## ZnSn3O4 in Pmm2, no. 25, nanosheet, 2 ML
r2SCAN+D3(BJ) results
remark: doubtful
E_vac − E_VBM: 4.07 eV

## wurtzite BP in P63mc, (10-10) surface, 11.0 Å film
PBEsol results
E_vac − E_VBM: 4.99 eV

## CdSe (cadmium selenide), (10-10) thin film, about 15 Å thick, with sulfur in place of the outermost selenium
PBEsol results
E_vac − E_VBM: 5.79 eV

## CaCN2 in R-3m, (11-20) surface, 3.7 Å film
PBE0@PBE results
E_vac − E_VBM: 6.53 eV

## Bi2OS2, sheet
r2SCAN results
E_vac − E_VBM: 5.15 eV

## beta-cristobalite silica in I-42d, no. 122, (110) surface, t_film = 12.5 Å
PBE0@PBE results
E_vac − E_VBM: 9.98 eV
expt.: SiO2 (amorphous): ionisation energy = 9.4 eV

## Sn2S3Se in Pmc21, sheet, 1 layer
PBEsol+D3(BJ) results
remark: doubtful
E_vac − E_VBM: 6.15 eV

## In4Al3GaSe4Te4, sheet
PBE results
remark: doubtful
E_vac − E_VBM: 5.00 eV

## HfS2 (hafnium disulfide) in I-42d, no. 122, (110) surface, t_film = 7.8 Å
LDA results
remark: doubtful: the cells may differ in a second way, such as a distortion that only some of them made, so their differences needn't come from the stated change
E_vac − E_VBM: 6.80 eV

## Cu2ZnPbS4 in I-4, (100) surface, 5.5 Å film
PBE results
E_vac − E_VBM: 4.97 eV

## GeSiO4 in Cmmm, no. 65, (010) surface, t_film = 9.2 Å
PBE+D3(BJ) results
E_vac − E_VBM: 7.50 eV

## KI (potassium iodide) in Pm-3m, no. 221, (110) surface, t_film = 9.2 Å
r2SCAN results
E_vac − E_VBM: 5.22 eV
expt.: KI (Fm-3m): ionisation energy = 7 eV (approximate intrinsic photoelectric threshold, photoemission threshold)